DFT results

NaCuSe (P4/nmm, no. 129), (100) surface plane, 10.1 Å film / DFT-HSE06 / theoretical band gap: 1.11 eV